First-principles data

formula & symmetry & method & calculated band gap [eV] \\
\hline
WRhPtNi & I-4m2 & r2SCAN-L & 0.00 \\